{"formula": "Ti₆Pd₅Sb", "sg": "Cmmm", "xc": "r2SCAN", "Néel transition temperature [K]": 149, "mean-field transition temperature T_MF [K]": 307}
{"formula": "Cr₂RhIr", "sg": "I4/mmm", "xc": "r2SCAN", "Néel transition temperature [K]": 771, "mean-field transition temperature T_MF [K]": 1250}
{"formula": "LaCoGa₂", "sg": "Cmmm", "xc": "r2SCAN", "Néel transition temperature [K]": 398, "total magnon bandwidth W_mag [meV]": 387, "maximum magnon velocity [km s⁻¹]": 150}
{"formula": "Sc₄MnAl₃", "sg": "Pmmm", "xc": "r2SCAN", "Néel transition temperature [K]": 469}
{"formula": "Ti₂CrAl", "sg": "P4/mmm", "xc": "r2SCAN", "Néel transition temperature [K]": 459, "maximum magnon velocity [km s⁻¹]": 46}
{"formula": "YbCr₄Al₈", "sg": "I4/mmm", "xc": "r2SCAN", "Néel transition temperature [K]": 1620, "Weiss constant θ [K]": -1310, "total magnon bandwidth W_mag [meV]": 423, "maximum magnon velocity [km s⁻¹]": 100}
{"formula": "FeRhGa₂", "sg": "P4/mmm", "xc": "r2SCAN", "remark": "With all its spins parallel, the crystal lies 61 meV per spin above this order in r2SCAN, which is far less than in the model. So its spins don't follow the model, and none of these values can be relied on", "Néel transition temperature [K]": 364, "mean-field transition temperature T_MF [K]": 474}
{"formula": "Ca₃Fe₄Si₄", "sg": "I4̄3m", "xc": "r2SCAN", "Néel transition temperature [K]": 405, "mean-field transition temperature T_MF [K]": 697, "total magnon bandwidth W_mag [meV]": 208}
{"formula": "CoCN₂", "sg": "P6₃/mmc", "xc": "r2SCAN", "Néel transition temperature [K]": 244, "Weiss constant θ [K]": -178, "total magnon bandwidth W_mag [meV]": 89, "lowest magnon velocity [km s⁻¹]": 9.2}
{"formula": "MgCo₂Ga₃", "sg": "Cmcm", "xc": "r2SCAN", "remark": "The state that began with all its spins parallel has lost its moments, and lies 24 meV per spin above this order in r2SCAN, which is far less than parallel spins do in the model. So its spins don't follow the model, and none of these values can be relied on", "Néel transition temperature [K]": 528}
{"formula": "Zr₂MnB₂", "sg": "P4/mbm", "xc": "r2SCAN", "Néel transition temperature [K]": 285, "mean-field transition temperature T_MF [K]": 449, "Weiss constant θ [K]": 31, "lowest magnon velocity [km s⁻¹]": 28}
{"formula": "brownmillerite La₂Co₂O₅", "xc": "r2SCAN", "Néel transition temperature [K]": 222, "mean-field transition temperature T_MF [K]": 335, "Weiss constant θ [K]": -242, "total magnon bandwidth W_mag [meV]": 76, "maximum magnon velocity [km s⁻¹]": 14}
{"formula": "Ca₂MnO₄", "sg": "I4/mmm", "xc": "r2SCAN", "Néel transition temperature [K]": 101, "mean-field transition temperature T_MF [K]": 271, "total magnon bandwidth W_mag [meV]": 46, "maximum magnon velocity [km s⁻¹]": 18, "experimental value": "Néel temperature 114 K (tetragonal)"}
{"formula": "C6H4Cl2N2NiO", "sg": "P2/c", "xc": "r²SCAN+rVV10", "Néel transition temperature [K]": 12, "mean-field transition temperature T_MF [K]": 52, "Weiss constant θ [K]": 30, "maximum magnon velocity [km s⁻¹]": 2.6}
{"formula": "Nb₄FeBi₂", "sg": "I4/mcm", "xc": "r2SCAN", "Néel transition temperature [K]": 293, "mean-field transition temperature T_MF [K]": 377, "Weiss constant θ [K]": -11, "total magnon bandwidth W_mag [meV]": 109, "maximum magnon velocity [km s⁻¹]": 29, "lowest magnon velocity [km s⁻¹]": 21}
{"formula": "K₂FeO₃", "sg": "C2/c", "xc": "r2SCAN", "Néel transition temperature [K]": 60, "mean-field transition temperature T_MF [K]": 378, "Weiss constant θ [K]": -387, "total magnon bandwidth W_mag [meV]": 50, "maximum magnon velocity [km s⁻¹]": 20}
{"formula": "La2MnRhSi4", "sg": "Amm2", "xc": "r2SCAN", "Néel transition temperature [K]": 188, "mean-field transition temperature T_MF [K]": 333, "total magnon bandwidth W_mag [meV]": 61}
{"formula": "ordered Zr₁.₅Ti₀.₅Sb", "sg": "Immm", "xc": "r2SCAN", "Néel transition temperature [K]": 280, "maximum magnon velocity [km s⁻¹]": 170}